a-Ta2O5, La_Ta defect, mean of the individual site values
functional: HSE06
remark: this method missed its lab check; a learned potential made the glass
vertical level above valence band (charge -1 to -2): 3.35 eV
vertical level below conduction band (charge -1 to -2): 1.53 eV

a-Si:H (10 at.% H, 2.382 g/cm3)
functional: r2SCAN+rVV10
remark: a learned potential made the glass; this method failed its lab check; its conductivities tend to be low
Allen-Feldman thermal conductivity (100 K): 0.432 W/(m K)
Allen-Feldman thermal conductivity (150 K): 0.562 W/(m K)
Allen-Feldman thermal conductivity (200 K): 0.637 W/(m K)
Allen-Feldman thermal conductivity (250 K): 0.683 W/(m K)
Allen-Feldman thermal conductivity (400 K): 0.743 W/(m K)
Allen-Feldman thermal conductivity (500 K): 0.759 W/(m K)

a-Hf27.7Si8.3O48N16
functional: r2SCAN+rVV10
remark: a learned potential made the glass; this method failed its lab check; its conductivities tend to be low
Allen-Feldman thermal conductivity (100 K): 0.360 W/(m K)
Allen-Feldman thermal conductivity (150 K): 0.493 W/(m K)
Allen-Feldman thermal conductivity (200 K): 0.596 W/(m K)
Allen-Feldman thermal conductivity (250 K): 0.674 W/(m K)
Allen-Feldman thermal conductivity (400 K): 0.808 W/(m K)
Allen-Feldman thermal conductivity (500 K): 0.851 W/(m K)

a-Si39.7Ca2.1O11.6N46.6
functional: r2SCAN
remark: a learned potential made the glass
static dielectric constant: 8.340

amorphous La2O3, H on O's site, mean over sites
functional: HSE06
remark: this method failed its lab check; a learned potential made the glass; the carrier often lies away from the defect
transition level above valence band (0/-1): 4.01 eV
transition level below conduction band (0/-1): 0.72 eV
transition level above valence band (+1/-1): 4.09 eV
transition level below conduction band (+1/-1): 0.64 eV

amorphous Si80Ca20 oxynitride with 44% N
functional: r2SCAN+rVV10
remark: a learned potential made the glass
harmonic heat capacity (500 K): 0.932 J/(g K)
harmonic heat capacity (600 K): 0.991 J/(g K)

amorphous Hf52Ti26Zr22 oxide
functional: r2SCAN+rVV10
remark: a learned potential made the glass
mean Born charge (Hf): 5.12 e
mean Born charge (O): -2.53 e
mean Born charge (Ti): 4.87 e
mean Born charge (Zr): 5.26 e

a-B-Si-Na-O (cation ratio B:Si:Na = 60:21:19)
functional: r2SCAN+rVV10
remark: a learned potential made the glass
density: 2.121 g/cm³
Young's modulus: 36.012 GPa
mean coordination of the cations: 3.846
mean bond length: 1.739 Å
formation energy: -2.602 eV/atom